Simulation summary

reaction 1/2 [RuF5]2(g) + 5/8 Si2H6(g) → Ru(s) + 5/4 SiF4(g) + 15/8 H2(g) by optB88-vdW//rev-vdW-DF2 (remark: this method missed its lab check, putting depositions too far uphill) => electronic contribution to the reaction energy -9.83 eV, ΔG at 200 °C with each gas at 1 bar -10.93 eV, ΔG at 300 °C with each gas at 1 bar -11.14 eV, ΔG at 400 °C with each gas at 1 bar -11.35 eV
the reaction Sc(C2H5)I2* → ScI2* + C2H5* on Al/Sc-terminated Al3Sc(111) by harmonic transition-state theory on optB88-vdW//rev-vdW-DF2 (remark: the same calculation in rev-vdW-DF2 missed its lab check on barriers) => log10 of the forward rate coefficient in s⁻¹ at 200 °C 6.6, log10 of the forward rate coefficient in s⁻¹ at 300 °C 7.7, log10 of the forward rate coefficient in s⁻¹ at 400 °C 8.5, log10 kb (s⁻¹ per site, unit coverages) at 300 °C 10.4
O vacancy in amorphous In–Ga–Zn–O with a cation ratio In:Ga:Zn of 4:1:1, 174-atom cell, configuration 1 by HSE06 (relaxed in HSE06) (remark: a learned potential made the glass; not checked against measurements; the RPA puts such levels lower in energy; corrected for the glass's own relaxation) => (+2/0) charge transition level below the conduction band minimum, between the most stable site of each charge state -0.56 eV
the reaction CHCC* → CCC* + H* on Si-terminated TaSi2(10-12) by optB88-vdW//rev-vdW-DF2 (remark: the same calculation in rev-vdW-DF2 missed its lab check; the surface itself rearranges) => intrinsic activation energy of the surface step, from the adsorbed reactant 1.28 eV
InGaZnO4 (R3m) with Ge on 25% of the Ga sites (3.1×10²¹ cm⁻³), crystal with Ga and Zn in separate layers, periodic array of neutral dopants, at the undoped r2SCAN lattice, no spin-orbit coupling by r2SCAN (remark: not checked against measurements) => Fermi level referenced to the CBM in the charged, jellium-compensated undoped cell with as many conduction electrons 1.997 eV
the gas-phase ion-pair formation e⁻ + NiMe → Ni⁺ + CH3⁻ + e⁻ by PBE0-D3(BJ)//ωB97X-D3(BJ) (remark: not checked against measurements; the double hybrid and the other functionals disagree) => 0 K thermochemical limit for the reaction 10.31 eV
adsorbate-free W(110) against non-crystalline Si3N4 with 4.3 NH2 and 4.3 NH per square nanometre, initial uptake of Mo(CO)6 after the inhibitor pyrrole (100 Pa; a layer with a one-molecule gap in each cell wherever it stays), partial pressure of the precursor: 10 Pa by transition-state theory on optB88-vdW//r2SCAN+rVV10 (no better than guessing on published processes) (remark: r2SCAN+rVV10 missed its lab check on sticking probabilities; first steps on ideal surfaces, not a film's selectivity; one patch of a glass that a learned potential made; the limits are for a further step that takes 1 s or no time; the slab has a lower form; this approach missed its lab check on selectivity; uptake on Si3N4 is rough; uptake on W(110) is rough) => lower bound on the uptake rate on W(110) relative to that on Si3N4 at 350 °C, as log10 0.9, upper limit of log10(R_W(110)/R_Si3N4) for uptake at 350 °C 3.4
tetragonal (P42/nmc) ZrO2 with Mg on 6.25% of the cation sites and compensating vacancies on 3.12% of the O sites, clamped to the polar phase's (001) plane at -2% biaxial strain, in its own lowest orientation, one quasi-random Zr30Mg2O62 cell by r2SCAN+rVV10 (remark: not checked against measurements) => ε∞ (mean) 4.95
amorphous SiO2 with 4.1 OH per nm², Mo atom (in Cl2MoO; bonded to O and 2 Cl, and to 2 O of the surface) of the adsorbed product of the step O-H* + O-MoOCl3* → (O)2MoOCl2* + HCl (earlier: MoOCl4 binds at O-H and loses Cl as HCl), coverage 0.69 per nm² by PBEsol ΔSCF on r2SCAN+rVV10 geometries (remark: its lab check passed, but had no case like this; one small patch, and a learned potential made the glass; the surface is metastable, as it has a lower form; its calibration, in a metal, may not carry over; the product may have lower forms; less sure, as electrons probably drifted into a level that the hole pulls down; functionals disagree widely; less sure for a transition metal in a compound) => Mo 3d5/2 BE (vs. E_vac of the adsorbate-free surface, one-point calibration to experiment) 238.80 eV
tetragonal P42/nmc phase of ZrO2 with 12.5% Ge on cation sites, the dopants filling neighbouring cation planes one after another, planes normal to the polar phase's c axis, Zr28Ge4O64 supercell, zero stress by r2SCAN+rVV10 => mass density 6.051 g/cm³, effective phonon frequency of the polar modes 248 cm^-1
Gd-doped tetragonal (P42/nmc) Hf0.5Zr0.5O2 with Gd on 6.25% of cation sites and compensating vacancies on 1.56% of O sites, Hf15Zr15Gd2O63 SQS supercell, one configuration, matched to the polar phase's (111) plane at +1% biaxial strain, own lowest-energy orientation by r2SCAN+rVV10 (remark: the tetragonal cell is distorted, and is tetragonal only on average) => mean net Bader charge of Gd 2.22 e, mean net Bader charge of Hf 2.72 e, mean net Bader charge of Zr 2.70 e, mean net Bader charge of O -1.36 e
gas-phase reaction e + GaOCl → GaO + Cl⁺ + 2e by PBE0-D3(BJ)//ωB97X-D3(BJ) (remark: not checked against measurements) => 0 K thermochemical limit for the reaction 16.60 eV